{"formula": "ordered Si0.5Ge0.5", "sg": "P3m1", "case": "-2% uniaxial strain parallel to [0001]", "xc": "GFN1-xTB (tight binding)", "computed smallest direct gap [eV]": 0.584}
{"formula": "RbNaMg2F6", "sg": "P4/mmm", "xc": "PET-MAD-S 1.6 (machine-learned potential)", "volume [Å³/atom]": 12.5}
{"formula": "palladous bromide", "sg": "C2/c", "case": "+2.4% shear, axes [001] and [010]", "xc": "PBE+D3(BJ)", "mean electron effective mass [m_e]": 0.59}
{"formula": "W2Ta", "sg": "P-3m1", "xc": "EAM (force field)", "remark": "without LO-TO splitting", "highest zone-center phonon frequency [cm-1]": 186}
{"formula": "Cd2InGaO5", "sg": "P6_3/mmc", "xc": "HSE06@PBE", "computed band gap [eV]": 1.62}
{"formula": "silicon(IV) oxide", "sg": "Pna2_1", "case": "+3.6% uniaxial deformation along [001], cell otherwise fixed", "xc": "PBE+D3(BJ)", "mean electron effective mass [m_e]": 0.54, "observed": "SiO2 (amorphous): electron mass = 0.5 m_e (film, tunnelling effective mass, thermally grown thin oxide, Fowler-Nordheim tunnelling)"}
{"formula": "NaAgCl2", "sg": "P-3m1", "xc": "DFT (PBE)", "mean electron effective mass [m_e]": 0.40}
{"formula": "Hf2ZrC3", "sg": "Cmcm", "case": "-1.6% (001) biaxial strain", "xc": "DFT (PBE)", "density of states within about 0.4 eV of the Fermi level [states/eV per atom]": 0.139, "energy relative to the unstrained cell [meV/atom]": 12.52, "mean in-plane stress, positive in tension [GPa]": -9.905}